Computed values

## V6RhPt [Pm-3], cobalt dopant on a rhodium site, 1 in 4
HSE06 results
density of states within about 0.4 eV of the Fermi level: 0.742 states/eV per atom

## SrNiSi2 [R-3m], (10-10) surface, 5.6 Å film
TM results
remark: doubtful: it includes the strain energy of another functional's geometry
surface energy: 1.50 J/m²

## Co2Pt3Ni [P-3]
HSEsol results
remark: doubtful: the cells may be in different spin or electronic states, so their differences needn't come from the stated change
density of states within about 0.4 eV of the Fermi level: 0.360 states/eV per atom
spin polarisation near the Fermi level: -23.49 %
largest spin moment on one atom: 2.281 μB

## In6AlAs5Sb2 [P1], neutral interstitial indium, 28-atom cell, from the pure elements
PBEsol+D3 results
remark: doubtful: it includes the strain energy of another functional's geometry
defect formation energy: 2.20 eV

## ThCr2Si2-type BaRh2As2
WC results
density of states within about 0.2 eV of the Fermi level: 0.709 states/eV per atom

## Fe2Ni5 [R-3m], (11-20) surface, 4.9 Å film
EAM (force field) results
surface energy: 1.96 J/m²

## TlIrCrO6 [P312], neutral F interstitial, 27-atom cell, from the pure elements
PBEsol results
defect formation energy: 0.34 eV

## Mg2SeI2 [P-3m1], 2D form, 2 layers
PBEsol+D3(BJ) results
ionization potential: 6.23 eV